First-principles data

## titanite-type CaGe2O5 (C2/c), B substituting for Ge (4-fold site), 1 in 8
r²SCANh results
remark: doubtful: the cell isn't fully relaxed
calculated widest band gap in the vicinity of the Fermi level: 3.257 eV
calculated E_LUMO − E_HOMO: 1.232 eV
net spin magnetic moment per cell: 1 μ_B
largest on-site spin moment: 0.519 μ_B

## V₂Fe₃NiZn₆ (I4mm, tetragonal)
r2SCAN results
remark: doubtful
crystallographic density D_x: 7.730 g cm⁻³
mean distance to the closest neighbouring atom: 2.565 Å
unit-cell edge length a: 3.627 Å
c: 23.53 Å
mean nearest-neighbour (NN) distance of nickel for a coordination number of 12: 2.599 Å
mean nearest-neighbour (NN) distance of iron for a coordination number of 12: 2.616 Å

## In₂GaAl₃Sb₆ (Pm, monoclinic), Si_Sb (site 4 of 6), 1 in 24
r2SCAN results
unit-cell edge length a: 7.689 Å
cell parameter along the b axis: 4.420 Å
c: 10.88 Å
average of the 4 shortest interatomic distances from the doping site: 2.483 Å
change in cell volume per atom: -1.079 %

## YSi3 (I4/mmm), Co substituting for Si (site 2 of 2), 1 in 24
AM05 results
electronic DOS in a window of about ±0.4 eV centered on the Fermi energy: 0.370 states/eV per atom